Computed values

HISS run on 3C-SiC, Mg on the Si site, N↑ − N↓ equivalent to 1 μB at q = -1 and 0 μB at q = -2 (remark: such values missed their lab check) finished: vertical emission energy if radiative (electron capture at charge -1) = 0.67 eV, vertical photoionization energy (electron release from charge -2) = 1.68 eV, vertical emission energy if radiative (hole capture at charge -2) = 1.07 eV, vertical photoionization energy (hole release from charge -1) = 2.08 eV